First-principles data

Crystal  System  Method  Remark  Mean chain tilt from the substrate normal [degrees]
bare hexagonal La₂O₃(0001)  ordered monolayer of the phosphonic acid C6H7O3P (R-PO(OH)2 → RPO3H* + H*, R = phenyl, H* on a surface anion), 2-molecule cell, 3.74 molecules/nm²  rev-vdW-DF2  this kind of calculation missed its lab check; such tilts were far too large; protons moved, so the layer isn't quite the equation's product; includes a rearrangement of the surface  24